{"compound": "Ga2SiO5", "space_group": "Cmcm", "method": "r²SCAN", "energy of formation [eV per atom]": -2.34}
{"compound": "Ba3GeTe4", "space_group": "P4/mmm", "method": "WC", "mean electron mass [electron masses]": 0.19}
{"compound": "Pb7Si4C3", "space_group": "R3m", "method": "PET-OMat-S (machine-learned potential)", "volume [Å³ per atom]": 24.9}
{"compound": "VCoGe2 (vanadium cobalt germanide)", "space_group": "P4/nmm", "system": "-1% (001) biaxial strain", "method": "MS1", "density of states within about 0.2 eV of the Fermi level [states/eV per atom]": 0.645}
{"compound": "Co4CuIn", "space_group": "F-43m", "method": "LDA (VWN)", "density of states within about 0.2 eV of the Fermi level [states/eV per atom]": 1.482, "spin polarisation near the Fermi level [%]": -61.74, "largest spin moment on one atom [μB]": 1.452}
{"compound": "ZrP12 (zirconium phosphide)", "space_group": "Fm-3m", "method": "TM", "energy of formation [eV per atom]": 0.78}
{"compound": "wurtzite aluminum arsenide", "space_group": "P6_3mc", "system": "-1% [0001] uniaxial strain", "method": "GGA-PBEsol", "lattice constant a [Å]": 4.016, "lattice constant c [Å]": 6.522, "density [g/cm³]": 3.714, "mean distance to the nearest neighbour [Å]": 2.455, "shortest distance from Al to its first shell of neighbours [Å]": 2.455, "longest distance from Al to its first shell of neighbours [Å]": 2.455, "lab value": "unstrained AlAs (zincblende, F-43m): density = 3.76 g/cm³ (calculated from lattice parameter)"}
{"compound": "intermetallic HfNi2Al5", "space_group": "I4/mmm", "system": "-4.5% (001) biaxial strain", "method": "r²SCAN+rVV10", "volume [Å³ per atom]": 13.4}